DFT results

Q: What does RPBE give for Ir self-diffusion along the symmetric Σ5 [001] tilt boundary with (310) boundary plane in fcc Ir (remark: the same calculation in r2SCAN missed its lab check)?
A: The vacancy migration barrier along [001] (Ir vacancy) is 1.23 eV, the vacancy migration barrier along [13̄0] (Ir vacancy) is 1.34 eV, the Em^SIA along [001] for Ir is 0.41 eV and the Em^SIA along [13̄0] for Ir is 0.34 eV.